Computed values

## reaction WCl5(g) + 9/2 SiH4(g) → WSi2(s) + 5/2 SiCl2(g) + 9 H2(g)
rev-vdW-DF2 results
remark: this method missed its lab check, putting depositions too far uphill
ΔE$_{el}$ for the reaction: -1.15 eV
free energy change of the reaction at 200 °C, 1 bar of each gas: -4.84 eV
free energy change of the reaction at 300 °C, 1 bar of each gas: -5.53 eV
free energy change of the reaction at 400 °C, 1 bar of each gas: -6.24 eV